DFT results

r²SCAN on HSE06 geometries run on 3C-SiC [F-43m], Al on Si's site next to B on Si's site, 3C polytype, charge -1, spin 1/2, about Cs symmetry, nucleus: C with 1 B at 1.69 Å, 2 Si at 1.89 Å and 1 Al at 2.12 Å, with the most spin finished: atomic spin population (Voronoi partitioning) = 0.353 electrons